Calculated properties

Calculations on Ta on Bi's site in rhombohedral Bi2Te3 in R-3m (with the pure elements as reservoirs) with r2SCAN+rVV10 with HSE06 band edges (remark: not checked against measurements) yield a formation energy with the Fermi level at midgap of 0.51 eV and a lowest-formation-energy charge state at midgap of 2 e.
Calculations on interstitial F in ZrSiO4 in I41/amd (with the pure elements as reservoirs) with HSE06 (remark: a lower state may be missing; not checked against measurements) yield a formation energy with the Fermi level at midgap of 0.19 eV, a lowest-formation-energy charge state at midgap of -1 e and a defect formation energy at the valence band maximum (q = -1) of 3.42 eV.